First-principles data

Calculations on adsorbed Mo(CO)6 on Si(111):Cl with every surface Si site bearing one Cl (coverage 0.87 per nm², intact) with r2SCAN+rVV10 yield a shortest adsorbate-surface O(ads)···Cl(surf) contact (non-bonded) of 3.32 angstrom.